Formula & Space group & Case & Method & Remark & Result \\
\hline
MnPtAs & F$\bar{4}$3m & - & r2SCAN meta-GGA & - & K$_0$ 126 GPa \\
Cu$_4$TiTeSe$_3$ & R3m & temperature: 300, bands: hse06, carriers: electrons, doping: 19 & AMSET without the carriers' screening of phonons (r²SCAN's bands fitted to HSE06's, with spin-orbit coupling) & - & n-type Seebeck coefficient S (10¹⁹ cm⁻³, 300 K, AMSET) -586 μV/K; AMSET-calculated power factor (PF) at room temperature, maximised over electron concentration 39.6 μW/(cm K²); AMSET power factor at room temperature and optimal electron doping along the most favourable axis 40.3 μW/(cm K²); n-type power factor anisotropy at room temperature (AMSET, best-axis peak over worst-axis value at the same doping) 1.0; maximum n-type thermoelectric figure of merit at room temperature for an assumed κ$_L$ 0.83 \\
CaNpO$_4$ & Cmmm & - & r²SCAN+U & - & mass density 6.48 g/cm3; E$_{hull}$ (compound itself excluded from the hull) 25 meV per atom \\
Sc$_2$TeSe & R3m & - & r2SCAN meta-GGA & - & mass density 5.43 g/cm3; E$_{hull}$ (compound itself excluded from the hull) 43 meV per atom; E$_{coh}$ 4.78 eV per atom; density of states at the Fermi energy 0.12 per eV per atom \\
Zn$_3$InAlO$_6$ & R3m & - & r2SCAN meta-GGA & - & mass density 5.72 g/cm3; E$_{hull}$ (compound itself excluded from the hull) 34 meV per atom; E$_{coh}$ 4.53 eV per atom \\
WRu & P4/mmm & - & r2SCAN meta-GGA & - & cell volume per atom 14.7 Å³ per atom \\
MgPdCu$_2$AgBi & Cm & - & r2SCAN meta-GGA & - & cell volume per atom 17.0 Å³ per atom \\
MgV$_4$O$_9$ & P4/n & - & r²SCAN+U & without scattering by spins & r2SCAN+U phonon thermal conductivity in the a direction at room temperature from Boltzmann transport theory 2.04 W/m·K; κ$_{lat}$,b (300 K, BTE, r²SCAN+U) 2.04 W/m·K; r²SCAN+U Boltzmann transport lattice thermal conductivity κ$_{lat}$ along [001] at room temperature 1.31 W/m·K; largest eigenvalue of κ$_{lat}$ (r2SCAN+U, phonon BTE, T = 300 K) 2.04 W/m·K; κ$_l$,avg (300 K, isotopically pure, BTE, r²SCAN+U) 1.81 W/m·K \\